BaIrPdGe2 (I-4m2); r2SCAN; plasma frequency 3.58 eV; rms band velocity at the Fermi level 4.69 ×10⁵ m/s; product of electrical resistivity ρ and carrier mean free path λ 18.9 ×10⁻¹⁶ Ω m²; min. plasma freq. 2.48 eV; maximum Drude plasma frequency 4.02 eV; ρλ along the most favorable axis 15.4 ×10⁻¹⁶ Ω m²
Fe$_{5}$Co$_{2}$ (I4/mmm); r2SCAN; plasma frequency 6.05 eV; rms band velocity at the Fermi level 6.86 ×10⁵ m/s; product of electrical resistivity ρ and carrier mean free path λ 11.5 ×10⁻¹⁶ Ω m²; min. plasma freq. 6.00 eV; maximum Drude plasma frequency 6.15 eV; ρλ along the most favorable axis 10.8 ×10⁻¹⁶ Ω m²
La3RhTe2 (I4/mmm); r2SCAN+rVV10; plasma frequency 2.93 eV; rms band velocity at the Fermi level 3.91 ×10⁵ m/s; product of electrical resistivity ρ and carrier mean free path λ 25.9 ×10⁻¹⁶ Ω m²; min. plasma freq. 1.45 eV; maximum Drude plasma frequency 3.43 eV; ρλ along the most favorable axis 20.4 ×10⁻¹⁶ Ω m²
V$_{6}$Rh$_{5}$Pd (Pm); r2SCAN; plasma frequency 2.69 eV; rms band velocity at the Fermi level 2.64 ×10⁵ m/s; product of electrical resistivity ρ and carrier mean free path λ 20.6 ×10⁻¹⁶ Ω m²; min. plasma freq. 1.63 eV; maximum Drude plasma frequency 3.50 eV; ρλ along the most favorable axis 11.9 ×10⁻¹⁶ Ω m²
La6Sb2AsSe3 (C2/m); r2SCAN+rVV10; plasma frequency 3.32 eV; rms band velocity at the Fermi level 5.67 ×10⁵ m/s; product of electrical resistivity ρ and carrier mean free path λ 26.5 ×10⁻¹⁶ Ω m²; min. plasma freq. 3.10 eV; maximum Drude plasma frequency 3.66 eV; ρλ along the most favorable axis 22.8 ×10⁻¹⁶ Ω m²
ScHf$_{4}$Se$_{8}$ (R-3m); r2SCAN; plasma frequency 3.64 eV; rms band velocity at the Fermi level 6.09 ×10⁵ m/s; product of electrical resistivity ρ and carrier mean free path λ 23.6 ×10⁻¹⁶ Ω m²; min. plasma freq. 2.57 eV; maximum Drude plasma frequency 4.08 eV; ρλ along the most favorable axis 18.7 ×10⁻¹⁶ Ω m²
RbAg$_{2}$MnBr$_{6}$ (P1); r2SCAN+U+rVV10; plasma frequency 1.66 eV; rms band velocity at the Fermi level 3.21 ×10⁵ m/s; product of electrical resistivity ρ and carrier mean free path λ 59.5 ×10⁻¹⁶ Ω m²; min. plasma freq. 0.72 eV; maximum Drude plasma frequency 2.45 eV; ρλ along the most favorable axis 30.0 ×10⁻¹⁶ Ω m²
Y$_{3}$Pt$_{4}$Al$_{7}$ (C2/m); r2SCAN; plasma frequency 3.65 eV; rms band velocity at the Fermi level 4.68 ×10⁵ m/s; product of electrical resistivity ρ and carrier mean free path λ 18.4 ×10⁻¹⁶ Ω m²; min. plasma freq. 2.34 eV; maximum Drude plasma frequency 4.92 eV; ρλ along the most favorable axis 10.5 ×10⁻¹⁶ Ω m²
Y$_{3}$MgAl (Cmcm); r2SCAN; plasma frequency 1.55 eV; rms band velocity at the Fermi level 2.05 ×10⁵ m/s; product of electrical resistivity ρ and carrier mean free path λ 45.6 ×10⁻¹⁶ Ω m²; min. plasma freq. 1.36 eV; maximum Drude plasma frequency 1.87 eV; ρλ along the most favorable axis 34.2 ×10⁻¹⁶ Ω m²
TiCo$_{3}$Al$_{2}$ (Cmmm); r2SCAN; plasma frequency 3.68 eV; rms band velocity at the Fermi level 4.78 ×10⁵ m/s; product of electrical resistivity ρ and carrier mean free path λ 17.8 ×10⁻¹⁶ Ω m²; min. plasma freq. 1.23 eV; maximum Drude plasma frequency 4.44 eV; ρλ along the most favorable axis 12.3 ×10⁻¹⁶ Ω m²
BaAg$_{3}$In$_{2}$ (Cmcm); r2SCAN; plasma frequency 3.46 eV; rms band velocity at the Fermi level 4.80 ×10⁵ m/s; product of electrical resistivity ρ and carrier mean free path λ 22.9 ×10⁻¹⁶ Ω m²; min. plasma freq. 2.88 eV; maximum Drude plasma frequency 4.14 eV; ρλ along the most favorable axis 18.5 ×10⁻¹⁶ Ω m²
La$_{2}$Ir$_{4}$CuGa$_{3}$ (P-4m2); r2SCAN; plasma frequency 3.24 eV; rms band velocity at the Fermi level 4.33 ×10⁵ m/s; product of electrical resistivity ρ and carrier mean free path λ 21.2 ×10⁻¹⁶ Ω m²; min. plasma freq. 2.04 eV; maximum Drude plasma frequency 3.69 eV; ρλ along the most favorable axis 16.3 ×10⁻¹⁶ Ω m²
ZrNi3Si2 (P6/mmm); r2SCAN; plasma frequency 3.97 eV; rms band velocity at the Fermi level 4.86 ×10⁵ m/s; product of electrical resistivity ρ and carrier mean free path λ 16.1 ×10⁻¹⁶ Ω m²; min. plasma freq. 2.89 eV; maximum Drude plasma frequency 5.54 eV; ρλ along the most favorable axis 8.55 ×10⁻¹⁶ Ω m²
Sc$_{4}$PdZnAl$_{2}$ (R-3m); r2SCAN; plasma frequency 3.23 eV; rms band velocity at the Fermi level 4.09 ×10⁵ m/s; product of electrical resistivity ρ and carrier mean free path λ 20.1 ×10⁻¹⁶ Ω m²; min. plasma freq. 3.19 eV; maximum Drude plasma frequency 3.25 eV; ρλ along the most favorable axis 19.8 ×10⁻¹⁶ Ω m²
Pr2Re3Si5 (P4/mnc); r2SCAN; plasma frequency 1.69 eV; rms band velocity at the Fermi level 2.28 ×10⁵ m/s; product of electrical resistivity ρ and carrier mean free path λ 41.7 ×10⁻¹⁶ Ω m²; min. plasma freq. 1.13 eV; maximum Drude plasma frequency 2.46 eV; ρλ along the most favorable axis 20.4 ×10⁻¹⁶ Ω m²
Nb$_{6}$RhZn (I4/mmm); r2SCAN; plasma frequency 3.64 eV; rms band velocity at the Fermi level 3.38 ×10⁵ m/s; product of electrical resistivity ρ and carrier mean free path λ 14.3 ×10⁻¹⁶ Ω m²; min. plasma freq. 3.02 eV; maximum Drude plasma frequency 3.92 eV; ρλ along the most favorable axis 12.8 ×10⁻¹⁶ Ω m²